Calculated properties

r²SCAN+rVV10 run on AlTlSi₂As₄ (100) (Ima2, No. 46) finished: semilocal ionisation energy = 4.43 eV, semilocal electron affinity = 3.39 eV
r²SCAN+rVV10 run on YGeCl₅ (001) (P2₁/m, No. 11) finished: semilocal ionisation energy = 6.55 eV, semilocal electron affinity = 2.31 eV
r²SCAN+rVV10 run on InTlF₆ (011̄2) (R3̄, No. 148), atoms: as cut finished: semilocal ionisation energy = 11.31 eV, semilocal electron affinity = 7.84 eV
r²SCAN+rVV10 run on vacancy-ordered double perovskite cesium zirconium bromide (111), against: CdTe finished: semilocal ionisation energy = 6.50 eV, semilocal electron affinity = 3.42 eV
r²SCAN+rVV10 run on Ga₄In₂Hg₃S₁₂ (100) (I4̄, No. 82) finished: semilocal ionisation energy = 6.74 eV, semilocal electron affinity = 4.89 eV
r²SCAN+rVV10 run on Cu2Al2SeS3 (Pm), (100) surface finished: semilocal ionisation energy = 4.92 eV, semilocal electron affinity = 3.21 eV
r²SCAN+rVV10 run on InIO₅ (001) (C2/m, No. 12) finished: semilocal ionisation energy = 8.65 eV, semilocal electron affinity = 6.32 eV
r²SCAN+rVV10 run on CuYPbS₃ (010) (Pnma, No. 62), against: CdTe finished: semilocal ionisation energy = 4.78 eV, semilocal electron affinity = 2.94 eV